Simulation summary

the study of a defect (r2SCAN, against HSE06's band edges, with one trapped carrier's self-interaction removed) run on AgNb3O8 (C2/c, no. 15), Ag vacancy (V_Ag) finished: defect formation energy (DFE) with E_F at the center of the band gap, under defect-favoring growth conditions = 0.26 eV
r2SCAN run on Au2SiS3(010) surface (P-1, no. 2) finished: surface energy = 0.3 J m⁻²
r2SCAN run on CsPt2Sn3 (P-3m1, no. 164) finished: G-modulus = 15 GPa, tensile modulus = 41 GPa
r2SCAN+rVV10 run on Li3Ti8B18 (P-6m2) finished: formation energy per atom = -1.0 eV/atom
r2SCAN run on MgZn2F6 (P42/mnm, no. 136) finished: calculated band gap E_g = 5.2 eV
r2SCAN run on Rh2HfGa (I4/mmm, no. 139) finished: net spin moment = 0.0 μ_B/atom
r2SCAN run on NaSr3SiS3 (P-42m, no. 111), neutral S vacancy (V_S) finished: change in total cell magnetization due to one vacancy = 0.00 μ_B
r2SCAN run on LuAgSe2 (Pnma) finished: formation energy per atom = -1.4 eV/atom
r2SCAN run on LiCo3GeO8 (R-3m, no. 166) (remark: the magnetic order is undecided) finished: largest atomic magnetic moment = 0.53 μ_B, spontaneous magnetization = 0.18 T, absolute DOS spin polarization at E_F = 100 %, FM stabilisation energy against the most favourable competing order = 0.0 meV per magnetic atom
PBEsol run on Li6WO6 (R-3, no. 148) finished: G-modulus = 45 GPa, tensile modulus = 112 GPa
r2SCAN run on Ga2Si2O7(110) surface (C2/m, no. 12) finished: valence band maximum below the vacuum level = 8.2 eV
r2SCAN+DMFT at 600 K with a fixed double counting run on Ti3VO6 (R-3, no. 148), double counting: fixed, kelvin: 600 finished: DMFT magnetic-ion character of the band-edge states (lesser of the two edge values, 0 if there is no gap or a broad band defines it) = 0.00 %
HSE06 run on LiMnPd14S16 (Cm, no. 8) finished: calculated band gap E_g = 0.2 eV
r2SCAN+rVV10 run on LiYMo6S8 (P-1, no. 2) finished: B_0 = 99 GPa
r2SCAN+rVV10 run on TaMoSe(001) surface (P4/nmm, no. 129) finished: surface energy = 0.3 J m⁻²
r2SCAN run on KC2PO4N4H6 (Fdd2), (111) surface finished: surface energy = 0.3 J m⁻²